{"formula": "Yb2CCl2", "sg": "P-3m1", "xc": "r²SCAN", "volume [Å³/atom]": 22}